Within r²SCAN+rVV10, H2 adsorbed on product state of O-H* + CoCp2 → O-Co(C5H5)* + CpH on a-HfO2 at 6.7 OH nm⁻² (A = 1.19 nm² per cell) (remark: not checked against measurements; one patch of a glass that a learned potential made; the precursor's own reaction is doubtful; the reference surface relaxed to a lower form) is found to have an energy of molecular adsorption, with negative values meaning bound of -0.07 eV.
Tetrakis(dimethylamido)hafnium adsorbed on a full inhibitor layer of butanethiol (bound by BuSH → C4H9S* + ½ H2; 5.9 per nm²), less one molecule per cell, on Cu(100) (clean surface) (A = 1.01 nm² per cell) was studied in rev-vdW-DF2//r²SCAN+rVV10 (remark: not checked against measurements; the reference layer relaxed to a lower form), where its energy of molecular adsorption, with negative values meaning bound equals -0.61 eV.